r2SCAN+rVV10 run on YHBrCl (R3m) finished: interlayer distance in the bulk crystal = 6.75 Å, shortest interlayer contact distance d_min = 3.78 Å
r2SCAN+rVV10 run on In2S3 (Cm) finished: interlayer distance in the bulk crystal = 9.01 Å, shortest interlayer contact distance d_min = 3.66 Å